Crystal & Space group & Case & Method & Total energy minus that of the P4mm configuration in which 17% of pairs are unlike [meV per atom] \\
\hline
Ru$_3$WNb$_2$Ti$_2$ & P4mm, #99 & P4mm order with 33% unlike pairs & MACE-MPA-0 (machine-learned potential) & -19.75 \\